Crystal  Space group  System  Functional  Remark  Result
CrCoPt6  P4mm  -2% biaxial strain in the (001) plane  HSE06  -  average DOS within approximately ±0.4 eV of the Fermi level 0.601 states/eV per atom; max. atomic spin moment m$_s$ 3.513 μ_B
Pt$_2$Sn$_2$TaSe$_{10}$  P$\bar{3}$m1, no. 164  uniaxial [1$\bar{1}$00] strain of +1.6%  HSE06+D3(BJ)  -  average DOS within approximately ±0.4 eV of the Fermi level 0.158 states/eV per atom; total energy per atom referenced to zero strain 2.097 meV/atom; σ (uniaxial, tension positive) 1.963 GPa
Ta$_6$ZrHfGe$_4$  Amm2, no. 38  -  HISS  -  average DOS within approximately ±0.4 eV of the Fermi level 0.263 states/eV per atom
Nb3Mo13  Amm2  at 20 GPa  r2SCAN  -  average DOS within approximately ±0.4 eV of the Fermi level 0.503 states/eV per atom
Al$_5$Ni$_2$PtCo$_2$  P4/mmm, no. 123  -  PBEsol  -  average DOS within approximately ±0.4 eV of the Fermi level 0.469 states/eV per atom; total energy with respect to the P4mm configuration with 9% unlike-atom pairs 1.090 meV/atom
Sn$_3$Pt$_{12}$Cr  P4/mmm, no. 123  -  PBEsol  -  average DOS within approximately ±0.4 eV of the Fermi level 0.663 states/eV per atom; spin polarization P close to the Fermi level 41.00 %; max. atomic spin moment m$_s$ 2.755 μ_B
Al$_2$In$_4$N$_5$As  P3m1, no. 156  with the lattice vectors of In$_4$Ga$_2$N$_5$As  r2SCAN  -  average DOS within approximately ±0.4 eV of the Fermi level 0.153 states/eV per atom
Ni$_3$Pt  I4/mmm, no. 139  AFM, alternating (100) planes  SCAN+rVV10  -  average DOS within approximately ±0.4 eV of the Fermi level 1.458 states/eV per atom; max. atomic spin moment m$_s$ 0.636 μ_B
MnAu9Cu2  P4/mmm  -  PBEsol  -  average DOS within approximately ±0.4 eV of the Fermi level 0.373 states/eV per atom; spin polarization P close to the Fermi level -28.14 %; max. atomic spin moment m$_s$ 4.027 μ_B
ZrRuCoGa  F-43m  -  PBEsol  -  average DOS within approximately ±0.4 eV of the Fermi level 0.304 states/eV per atom
MnIr3O8  R-3m  -  rev-vdW-DF2  -  average DOS within approximately ±0.4 eV of the Fermi level 0.695 states/eV per atom; spin polarization P close to the Fermi level 1.39 %; max. atomic spin moment m$_s$ 2.836 μ_B
Fe$_4$ZrHf  P$\bar{3}$m1, no. 164  -  HISS  -  average DOS within approximately ±0.4 eV of the Fermi level 0.291 states/eV per atom; spin polarization P close to the Fermi level 41.29 %; max. atomic spin moment m$_s$ 3.051 μ_B
Ga$_4$N$_2$PAs  P3m1, no. 156  P3m1 ordering, 20% unlike pairs  r2SCAN  -  average DOS within approximately ±0.4 eV of the Fermi level 0.055 states/eV per atom; total energy with respect to the P3m1 configuration with 40% unlike-atom pairs -23.03 meV/atom
Ga$_2$B$_4$N$_5$As  P3m1, no. 156  with the lattice vectors of Ga$_2$B$_4$N$_5$P  HSE06  -  average DOS within approximately ±0.4 eV of the Fermi level 0.175 states/eV per atom
Al$_6$Rh$_2$IrCo$_2$Ru  Fmm2, no. 42  -  PBEsol  -  average DOS within approximately ±0.4 eV of the Fermi level 0.240 states/eV per atom; arithmetic mean of the Voigt and Reuss shear moduli 128.4 GPa; aggregate Young's modulus Y (VRH) 320.9 GPa; highest zone-center phonon frequency of the computed cell 443.0 cm^-1; total energy with respect to the Pmm2 configuration with 33% unlike-atom pairs -6.100 meV/atom; Hill-averaged Poisson ratio 0.249
In$_4$AgNi$_3$  P4/mmm, no. 123  P4/mmm ordering, 50% unlike pairs  LDA  -  average DOS within approximately ±0.4 eV of the Fermi level 0.418 states/eV per atom
Pt$_{12}$CuMnTa$_2$  I4/mmm, no. 139  -  SCAN+rVV10  -  average DOS within approximately ±0.4 eV of the Fermi level 0.563 states/eV per atom; spin polarization P close to the Fermi level 6.53 %; max. atomic spin moment m$_s$ 4.168 μ_B
CdZnZr$_4$C  P$\bar{1}$, no. 2  -  PBEsol  -  average DOS within approximately ±0.4 eV of the Fermi level 0.757 states/eV per atom
Ni$_2$Co$_2$RuSi$_{10}$  R3m, no. 160  6 GPa  HSE06  -  average DOS within approximately ±0.4 eV of the Fermi level 0.204 states/eV per atom
VFeNi4  Cmmm  -  r2SCAN  doubtful  average DOS within approximately ±0.4 eV of the Fermi level 0.904 states/eV per atom; arithmetic mean of the Voigt and Reuss shear moduli 91.06 GPa; aggregate Young's modulus Y (VRH) 237.7 GPa; highest zone-center phonon frequency of the computed cell 296.2 cm^-1; max. atomic spin moment m$_s$ 2.719 μ_B; Hill-averaged Poisson ratio 0.305
In$_4$Rh$_6$TiHf  Amm2, no. 38  biaxially strained by -1% in the (001) plane  PBEsol  -  average DOS within approximately ±0.4 eV of the Fermi level 0.492 states/eV per atom; total energy per atom referenced to zero strain 2.608 meV/atom; mean biaxial stress (tension positive) -2.525 GPa
ZrHf$_7$C$_2$N$_2$  Pmm2, no. 25  -  HSE06  -  average DOS within approximately ±0.4 eV of the Fermi level 0.341 states/eV per atom
Ga$_3$In$_5$P$_8$  C2/m, no. 12  -  optB86b-vdW  doubtful  average DOS within approximately ±0.4 eV of the Fermi level 0.457 states/eV per atom
CuBaTeO$_6$  P$\bar{3}$1m, no. 162  -  MS-PBEl  -  average DOS within approximately ±0.4 eV of the Fermi level 0.416 states/eV per atom